{"formula": "lithium plutonium fluoride LiPu₄F₁₀", "sg": "P1̄", "xc": "r²SCAN+U", "electronic DOS at the Fermi energy [per eV per atom]": 0.75}
{"formula": "Au₂Al₂Sn intermetallic", "sg": "I4/mmm", "xc": "r²SCAN", "electronic DOS at the Fermi energy [per eV per atom]": 0.38}